First-principles data

When a neutral vacancy on the Cu sublattice (V_Cu) in cubic Cu4PtNb [F-43m] (24-atom host supercell, chemical potentials taken from the elemental phases) is calculated with AM05 (remark: doubtful: it includes the strain energy of another functional's geometry), the formation enthalpy is 1.21 eV.
We ran r2SCAN+rVV10 on tetragonal AuNb2 [P4/nmm] and found that its volume is 17.6 Å3/atom.
When the (100) face of tetragonal WV2Si2 [P4/mbm] (16.1 Å thick film) is calculated with LDA, the average DOS within approximately ±0.2 eV of the Fermi level is 0.797 states/eV per atom.
When monoclinic IrCoCu2S4 [Pm] is calculated with PBEsol, the volume is 16.8 Å3/atom.
When Pt incorporated on the Rh sublattice (Pt_Rh) in L12 Rh3Nb (16.7% Pt doping) is calculated with optPBE-vdW (remark: doubtful: the average over energy may be far from the value at the Fermi level itself, and can even change the other way), the average DOS within approximately ±0.4 eV of the Fermi level is 0.616 states/eV per atom.
We ran HSE06 on monoclinic Fe2K6O5 [Cm] and found that its calculated largest spacing between adjacent energy levels near the Fermi level is 2.657 eV, its calculated HOMO-LUMO gap is 2.657 eV and its maximum atom-resolved spin moment is 3.410 μ_B.
We ran r2SCAN on the (100) face of tetragonal GaIn4P4As [I-4m2] (4.1 Å thick film) and found that its EA is 3.82 eV.
We ran PBEsol on La incorporated on the Sr sublattice (La_Sr) in rhombohedral GaNiMgSr [R3m] (site fraction 1/8) and found that its substitution energy is -0.14 eV.
When the (10-10) face of hexagonal Al6Au3Sr2 [P-62m] (20.6 Å thick film) is calculated with PET-OMAD-S (machine-learned potential), the surface formation energy is 0.96 J/m².
We ran LDA on the (11-20) face of trigonal SnCa2Te3 [P-3m1] (4.5 Å thick film) and found that its EA is 3.09 eV.
We ran PBEsol on Te incorporated on the I sublattice (Te_I) in monoclinic SbSI [C2/m] (site fraction 1/12) (remark: doubtful: the moment doesn't fit the electron count, so bands are partly filled on this k-mesh) and found that its total magnetization of the cell is 0.548 μ_B and its maximum atom-resolved spin moment is 0.188 μ_B.
When a 2D form of trigonal AsSeCl [P3m1] (2-layer) is calculated with PBEsol+D3(BJ)+SOC, the average electron effective mass is 0.26 m_e.
We ran optB88-vdW on As incorporated on the S sublattice (As_S) (site 1 of 6) in monoclinic MoTaS3Te [Pm] (site fraction 1/12) and found that its average DOS within approximately ±0.4 eV of the Fermi level is 0.507 states/eV per atom.
When the (11-20) surface of BaLaAu4 [P6/mmm] (4.8 Å film) is calculated with r2SCAN, the surface formation energy is 0.83 J/m².
When vanadium incorporated on the Cd sublattice in rhombohedral CdCN2 [R-3m] (12.5% V doping) is calculated with vdW-DF-cx, the total magnetization of the cell is 3 μ_B and the maximum atom-resolved spin moment is 2.629 μ_B.
When neutral Ni on the Gd site (Ni_Gd) in tetragonal Ni2GdO4 [I41/a] (28 atoms/cell) is calculated with HISS, the total magnetization of the cell is 28 μ_B and the maximum atom-resolved spin moment is 6.949 μ_B.